First-principles data

According to DFT-r2SCAN, SrEuH₂Cl₂ (P4mm) has a bulk modulus B of 44 GPa.
According to DFT-r2SCAN, Ni₂RhGa (P4/mmm) has a bulk modulus B of 204 GPa.